DFT results

With PET-OMat-S (machine-learned potential), we obtain for monoclinic W3NbSeS3Te4 (space group No. 6) (remark: doubtful: it includes the strain energy of another functional's geometry) an enthalpy of mixing ΔH_mix from the Pm end members NbW3Se4Te4 and NbW3S4Te4 of -3.719 meV/atom.